DFT-PBEsol gives ordered Ta0.5Nb0.5PbS2 (space group No. 164) (superlattice with a 2 + 2 repeat) a density ρ of 7.981 g/cm^3, an avg. NN distance rNN of 2.565 angstrom, a cell parameter a of 3.328 angstrom, a unit-cell parameter c of 35.41 angstrom, an average nearest-neighbor distance around Ta (CN = 6) of 2.461 angstrom and an average nearest-neighbor distance around Nb (CN = 6) of 2.462 angstrom.
DFT-PBEsol gives ordered Hf0.5Ti0.5W0.5Mo0.5Si2 (space group No. 25) (superlattice with a 1 + 1 repeat) a density ρ of 8.528 g/cm^3, an avg. NN distance rNN of 2.605 angstrom, a cell parameter a of 3.099 angstrom, a b lattice parameter of 8.110 angstrom, a unit-cell parameter c of 4.792 angstrom and an average nearest-neighbor distance around Ti (CN = 12) of 2.786 angstrom.
DFT-PBEsol predicts that In2NAs (space group No. 115) has a density ρ of 6.254 g/cm^3, an avg. NN distance rNN of 2.325 angstrom, a cell parameter a of 3.905 angstrom, a unit-cell parameter c of 5.547 angstrom and an average nearest-neighbor distance around As (CN = 4) of 2.568 angstrom.
DFT-PBEsol gives ordered Ba0.5Sr0.5PtAs0.5P0.5 (space group No. 164) (superlattice with a 2 + 2 repeat) a density ρ of 8.497 g/cm^3, an avg. NN distance rNN of 2.720 angstrom, a cell parameter a of 4.187 angstrom, a unit-cell parameter c of 18.57 angstrom, an average nearest-neighbor distance around As (CN = 3) of 2.418 angstrom and an average nearest-neighbor distance around P (CN = 3) of 2.417 angstrom.
DFT-PBE predicts that ZrNbHfCN2 (space group P4/mmm) (1 + 1 superlattice) has a density ρ of 9.443 g/cm^3, an avg. NN distance rNN of 2.240 angstrom, a cell parameter a of 3.221 angstrom, a unit-cell parameter c of 13.65 angstrom, an average nearest-neighbor distance around Nb (CN = 6) of 2.269 angstrom and an average nearest-neighbor distance around Zr (CN = 6) of 2.282 angstrom.
rev-vdW-DF2 predicts that ordered Mo0.5W0.5TeSe (space group No. 156) (superlattice with a 2 + 2 repeat) has a density ρ of 8.357 g/cm^3, an avg. NN distance rNN of 2.615 angstrom, a cell parameter a of 3.424 angstrom, a unit-cell parameter c of 27.12 angstrom, an average nearest-neighbor distance around W (CN = 6) of 2.647 angstrom and an average nearest-neighbor distance around Mo (CN = 6) of 2.641 angstrom.
DFT-PBEsol gives cubic lanthanum gallium oxide a density ρ of 7.374 g/cm^3, an avg. NN distance rNN of 2.093 angstrom, a cell parameter a of 3.866 angstrom and an average nearest-neighbor distance around Ga (CN = 6) of 1.933 angstrom. Experiment gives LaGaO3 (perovskite, Pnma) a density of 7.208 g/cm³ (from unit-cell volume).
DFT-r2SCAN gives NbW3 (space group No. 166) a density ρ of 16.36 g/cm^3, an avg. NN distance rNN of 2.764 angstrom, a cell parameter a of 9.054 angstrom, a unit-cell parameter c of 2.764 angstrom and an average nearest-neighbor distance around W (CN = 8) of 2.770 angstrom.
DFT-PBE predicts that Cd2MnNiS4 (space group P3m1) (2 + 2 superlattice) has a density ρ of 4.323 g/cm^3, an avg. NN distance rNN of 2.388 angstrom, a cell parameter a of 3.980 angstrom, a unit-cell parameter c of 26.14 angstrom, an average nearest-neighbor distance around Ni (CN = 4) of 2.321 angstrom and an average nearest-neighbor distance around Mn (CN = 4) of 2.421 angstrom.
DFT-PBE predicts that TiAu (space group P-6m2) (3 + 3 superlattice) has a density ρ of 11.51 g/cm^3, an avg. NN distance rNN of 2.836 angstrom, a cell parameter a of 2.964 angstrom, a unit-cell parameter c of 13.93 angstrom, an average nearest-neighbor distance around Au (CN = 12) of 2.954 angstrom and an average nearest-neighbor distance around Ti (CN = 12) of 2.895 angstrom.
DFT-PBEsol predicts that TaNb3BiAsP2 (space group No. 6) (superlattice with a 2 + 2 repeat) has a density ρ of 9.495 g/cm^3, an avg. NN distance rNN of 2.571 angstrom, a cell parameter a of 6.949 angstrom, a b lattice parameter of 3.432 angstrom, a unit-cell parameter c of 11.81 angstrom and a conventional unit-cell parameter β of 90.58 °.
DFT-PBE gives ordered Cd0.5Zn0.5Se0.5S0.5 (space group No. 25) (superlattice with a 3 + 3 repeat) a density ρ of 4.861 g/cm^3, an avg. NN distance rNN of 2.476 angstrom, a cell parameter a of 4.091 angstrom, a b lattice parameter of 4.108 angstrom, a unit-cell parameter c of 17.61 angstrom and an average nearest-neighbor distance around Se (CN = 4) of 2.569 angstrom.